Computed values

Within r²SCAN with HSE06 band edges, Ge on P's site in Ba3Si4P6 (P21/m) (site 2e at 0.1 0.25 0.41) is found to have a zero-phonon line energy E$_{ZPL}$ for capture of a hole by the defect with charge -1 of 0.70 eV, a lattice relaxation energy for hole capture by the -1 charge state of 0.37 eV, a mean phonon energy E$_{ph}$ for capture of a hole by the -1 charge state of 26 meV, a lower-bound Huang-Rhys factor for capture of a hole by the defect with charge -1 of 14.6 and a classical barrier for nonradiative hole capture in charge state -1 of 0.07 eV.